Simulation summary

HSE06 hybrid DFT predicts that SrSn2Te3 (space group P-3m1) has a c13 of 30.42 GPa, a c33 of 63.67 GPa, a c44 of 37.96 GPa, a Poisson's ratio (Hill) of 0.242, an aggregate compressional wave velocity V_P of 3.594 km s⁻¹ and a v_t (polycrystal) of 2.096 km s⁻¹. DFT-LDA gives CrGa₂Ir₂NiTi₂ (space group P4̄m2) a c13 of 208.7 GPa, a c33 of 279.6 GPa, a c44 of 123.3 GPa, a largest on-site spin moment of 1.098 μ_B, a MCA energy (positive for easy-axis anisotropy) of -0.061 meV atom⁻¹ and a volumetric magnetocrystalline anisotropy K_mc (positive for easy axis, negative for easy plane) of -0.748 MJ/m³.